DFT results

Compound; Symmetry; Functional; Remark; Γ-point LO phonon wavenumber [cm-1]
F₆Rb₂Zr; P-3m1, trigonal; DFT-LDA; the highest of several in any direction; 598
Na2Ti3O7; P21/m; r2SCAN+rVV10; the highest of several in any direction; 963
rock-salt LaS; Fm-3m; revTPSS; the same as its TO mode, since it is a metal in this method; 266
xenotime HoO₄P; -; revPBE; the highest of several in any direction; 1124